Crystal  Symmetry  System  Functional  Remark  Result
non-crystalline GeS2  -  reaction Ge-S + HCl → Ge-Cl + H-S of one molecule with one Ge-S bond, representative scissile bond of 2.22 Å, attacked Ge center 4-fold coordinated by S, departing S 2-fold by Ge with a bond angle of 106°  PBE0-D3(BJ) on r2SCAN+rVV10 geometries  the same calculation in r2SCAN+rVV10 missed its lab check on reaction energies; a learned potential made the glass  energy change on reaction, starting from the free gas and the gas-free glass (negative when favoured) 0.15 eV
CCCHCHCO* → CHCHCC* + CO* on Ir(100)  -  -  harmonic transition-state theory on optB88-vdW//rev-vdW-DF2  the same calculation in rev-vdW-DF2 missed its lab check on barriers  log10 of the forward rate constant in s⁻¹ at 200 °C 9.4; log10 of the forward rate constant in s⁻¹ at 300 °C 10.1; log10 of the forward rate constant in s⁻¹ at 400 °C 10.6; log10 kb (s⁻¹ per site, unit coverages) at 300 °C 1.3
hydrogen interstitial (H_i) in a-In-Ga-Mg-O with In:Ga:Mg = 1:1:1  -  154-atom model no. 5  DFT-r2SCAN  a learned potential made the glass; not checked against measurements; the RPA puts such levels lower in energy  Ec − E(+1/-1) between the ground-state sites of the two charge states (q = -1: hydride only) -0.93 eV; energy separation EC − ET for the +1/-1 transition between the lowest-energy sites of the two charge states -0.67 eV
low-cristobalite SiO2(101) (single-silanol coverage: 4.9 nm⁻²)  -  loss peak (mostly the O-H stretch of weakly hydrogen-bonded OH bonded to Si; the higher in wavenumber of 2 such) in the infrared difference spectrum (after less before, reacting groups only, field normal to the surface, 20 cm-1 line width) of the step O-H* + Ru(EtCp)(dmpd) → O-Ru(EtCp)* + Hdmpd (dmpd = 2,4-dimethylpentadienyl), cell area 1.6 nm²  r2SCAN+rVV10  such values missed their lab check in r2SCAN+rVV10; the product may have lower forms  harmonic frequency ω 3772 1/cm
hydrolysis of the Si–Ge bond in the SiGe cluster model Si(GeH3)(OH)2-GeH3 by H2O in aqueous solution  -  direct path (no adduct), 1 extra explicit water, pure water  r2SCAN-D4/SMD//B3LYP-D4  this method missed its lab check; ωB97M-V's barriers for Ge and SiGe are far above those from measured etch rates  activation free energy at 25 °C (largest rise from the reactants or any earlier minimum) 79.6 kJ/mol; lg(k/s⁻¹) per bond from Eyring theory in pure H2O at 25 °C -1.1
Al4Sb3As  P-43m  Fe_i, atomically ordered alloy, growth limit most favourable to defect formation, iron chemical potential of -0.1 eV measured from the element  r2SCAN+rVV10 with HSE06 band edges  a lower state may be missing; not checked against measurements  energy of formation for net charge +3 with the electron chemical potential at the VBM 1.94 eV; energy of formation for net charge +2 with the electron chemical potential at the VBM 1.13 eV; energy of formation for net charge +1 with the electron chemical potential at the VBM 1.12 eV; energy of formation for net charge 0 with the electron chemical potential at the VBM 2.26 eV; energy of formation for net charge -2 with the electron chemical potential at the VBM 5.88 eV; formation energy with the Fermi level at midgap 1.83 eV
bare Rh(111)  -  ordered monolayer of the alcohol C4H10O (R-OH → RO* + ½ H2, R = butyl), 4.02 molecules per nm², 1 per cell  optB88-vdW on rev-vdW-DF2 geometries  not checked against measurements; noisy by about 0.05 eV  bare-surface work function Φ0 5.46 eV
product adduct of the vapor-phase abstraction step Si(OCH3)4 + O → Si(OCH2)(OCH3)3 + OH  -  spin multiplicity 3  r2SCAN-D4//ωB97X-D3(BJ)  not checked against measurements  H(298 K) − ΣH(free reactants, 298 K) -68.8 kJ/mol
W2N  I4_1/amd  free-standing 0.79 nm thick (001) film, 12 atomic planes thick, symmetric W-terminated slab cut 0.14 Å above the nearest underlying N layer, at 300 K, I ∥ the better-conducting in-plane <100> axis  DFT-r2SCAN  not checked against measurements  ballistic conductance divided by width (Gb/W) 7.92 G₀/nm; ballistic conductance normalised to cross-sectional area 0.781 ×10¹⁵ S/m²; (G_bal/A)/(G_bal/A)_bulk 0.888; relative conductivity σ/σ_bulk (constant-τ approximation, same τ for both) 1.00
bare TiN (100) substrate  -  surface Ti atom (bonded to 5 N, and to Cl of the adsorbate; 0.1 Å below the adsorbate-free surface's top heavy atom) beside the adsorbed product of the step AlMe2Cl → AlMeCl* + Me*, at a coverage of 0.86/nm²  PBEsol ΔSCF on r2SCAN+rVV10 geometries  its lab check passed, but had no case like this; the program warned about the relaxation's electronic state; the product may have lower forms  Ti 2p3/2 chemical shift referenced to the substrate's own Ti 2p3/2 line 0.11 eV
an extra N atom in amorphous Ta4N  -  in one cell, at the highest saddle of the easiest endless path, with nearby atoms Ta 1.96, Ta 2.00, Ta 2.20, Ta 2.26, Ta 2.31 Å away, without zero-point energy  DFT-r2SCAN  not checked against measurements; exchange with the host's own atoms wasn't searched, and may be easier; for H in metallic glasses such barriers are mostly above the measured ones; a learned potential made the glass  activation energy of permeability (per atom, from N2 gas) -0.92 eV; diffusion energy barrier 1.89 eV
GaN  -  Ni_Ga, 1 × 10^20 defects per cm^3, each with charge -1 and 2 unpaired electrons, no phonon scattering by free carriers  r2SCAN + T-matrix and Boltzmann transport  this method missed its lab check on dopants that give free carriers; the defect's scattering is probably a little low; leaves out scattering by the defect's spin or reorientation  300 K lattice thermal conductivity k⊥c 127 W m-1 K-1; c-axis lattice thermal conductivity κL at 300 K 141 W m-1 K-1
tantalum interstitial in hydrogenated silicon nitride glass (SiN:H), 20 at.% hydrogen  -  midgap Fermi level  HSE06 on r2SCAN geometries  not checked against measurements; the glass is a bond-switching model  minimum-energy charge state q 1 e
Zr  P6_3/mmc  vacancy-assisted Na migration, Zr-site substitutional–vacancy pair, vacancy also on the Zr site  PBEsol on r2SCAN geometries  not checked against measurements  migration energy in the (001) plane 0.63 eV; upper bound on the barrier to 3D long-range migration, Em 0.74 eV; maximum saddle-point energy of the dopant-moving jumps, with the lowest dopant–vacancy pair as zero 0.31 eV; binding energy of the solute–vacancy pair (positive values mean binding) 0.20 eV
AlN(10-10), with one NH2 on each top Al and one H on each top N  -  band of the N-H stretch of NH bonded to Al and Hf (one mode per cell) at the reacting site after the step N-H* + N-Hf(NH2)3* → (N)2Hf(NH2)2* + NH3 (earlier: HfCl4 binds at N-H and loses Cl as HCl, then NH3 replaces the grafted group's Cl with NH2, releasing HCl (three times)), 0.9 nm² cell  DFT-PBEsol  the product may have lower forms  average interatomic distance in the bonds that stretch 1.022 Å
SiO2-on-silicon system with (110) substrate orientation  -  O atom (bonded to 2 Si at 1.61 to 1.62 Å with an angle of 153°; 2.5 Å from the defect's centre; 4.9 Å into the amorphous SiO2 from the other interface) at an O vacancy (charge 0; 5.5 Å into the amorphous SiO2 from the interface) in a stack  PBEsol ΔSCF on HSE06 geometries  atoms' shifts narrowly missed their lab check; one small model of the interface  O 1s BE shift vs. the same atom without the defect -0.12 eV; O 1s chemical shift due to initial-state effects, relative to the same atom in the defect-free system 0.14 eV; screening part of the defect-induced O 1s core-level shift (same atom, with vs. without the defect) -0.26 eV
InP  -  Pt_In, charge +1, spin 1, about Cs symmetry, nucleus: Pt with 4 P at 2.32 to 2.36 Å, part of the defect and with the most spin  r2SCAN on HSE06 geometries  transition-metal guests' couplings missed their lab check; the ground state is unsure; the orbital term is left out, and may be large; in a test radical the isotropic part was over 25% off the all-electron value  b(¹⁹⁵Pt) (A∥ = a_iso + 2b) -83.4 MHz
4H-SiC  -  complex of a P dopant on a C site and a vanadium dopant on a Si site, 4H polytype, charge +1, spin 1/2, on the quasi-cubic site of C and the quasi-cubic site of Si, about Cs symmetry, nucleus: C with 3 Si at 1.86 Å and 1 V at 1.96 Å, 1.96 Å from the atom with the most spin, mean of 2 alike  PBEsol on HSE06 geometries  -  ¹³C isotropic hyperfine parameter a_iso -10.3 MHz; ¹³C anisotropic hyperfine parameter b (A∥ = a + 2b) 3.00 MHz; ∫(ρ↑ − ρ↓) dV over the atom's Voronoi cell 0.021 electrons
amorphous In-Zn oxide (In:Zn = 1:1)  -  Zn atom (bonded to 4 O; 3.74 Å from the defect) at an O vacancy holding one H (charge -1; as H on metal; the missing O was bonded to 1 In and 2 Zn; nearest metals Zn at 1.7 Å, Zn at 1.9 Å, In at 2.1 Å, Zn at 3.3 Å and Zn at 3.5 Å)  DFT-r2SCAN  not checked against measurements; a learned potential made the glass; it may ionize in a larger cell; metals trap two of the electrons, and in HSE06 such forms are almost never as stable as charge +1; without the cell's charged background, about 0.2 eV higher per unit of positive charge; with the core hole its sign may differ  initial-state Zn 1s binding energy relative to the average for zinc in the defect-free film 0.06 eV; initial-state Zn 1s core-level binding energy shift relative to the same atom in the defect-free structure -0.02 eV
the reaction CoCp(CO)2* → Co(cyclo[CCHCHCHCH])(CO)2* + H* on Co/Si-terminated CoSi(100) precovered with 2.6 N(CH3)2 per nm²  -  1.56 nm² cell  rev-vdW-DF2  -  transition-state C–H bond length for the bond being broken 1.40 Å; magnitude of the imaginary vibrational wavenumber at the saddle point, slab kept rigid 340 1/cm; total net Bader charge of the adsorbed species in the TS geometry -0.66 e; zero-point energy correction to the forward activation energy -0.14 eV
TiSi  Pnma  free-standing 1.02 nm diameter [010] nanowire, 20 atoms/cell, cell formula Ti10Si10  DFT-r2SCAN  magnetic here, unlike the bulk, perhaps spuriously; another spin state competes  maximum magnetic moment per atomic site 1.17 Bohr magnetons; min. on-site moment μ_min (negative if antiparallel to μ_max) -0.96 Bohr magnetons; Σμ_i over all atoms in the 20-atom cell 0.56 Bohr magnetons
theta-Al2O3  -  Hf_Al-Si_Al, charge +1, spin 1/2, on the Al site with 4 O at a mean 1.77 Å and the Al site with 6 O at a mean 1.93 Å, about Cs symmetry, nucleus: Hf with 6 O at 2.03 to 2.25 Å, part of the defect and with the most spin  DD-PBE0 on HSE06 geometries  this charge is never the stable one  ∫(ρ↑ − ρ↓) dV over the atom's Voronoi cell 0.442 electrons
gas-phase HBr activation by Co(CO)2(NO) through oxidative addition to yield CoHBr(CO)2(NO)  -  -  r2SCAN-D4//ωB97X-D3(BJ)  the same calculation in ωB97M-V missed its lab check on activation energies; spin-contaminated  enthalpy barrier at 298 K with respect to the free reactants on the singlet potential energy surface -51.8 kJ/mol
CH3C(CH2)OH on the Al/Cu-terminated η2-CuAl(001) surface, with a the longest and b the shortest cell axis  -  -  detailed balance with unit sticking on RPBE//rev-vdW-DF2  the same calculation in rev-vdW-DF2 missed its lab check on binding energies  log10 of the desorption rate constant in s⁻¹ at 200 °C 10.4; log10 of the desorption rate constant in s⁻¹ at 300 °C 11.7; log10 of the desorption rate constant in s⁻¹ at 400 °C 12.7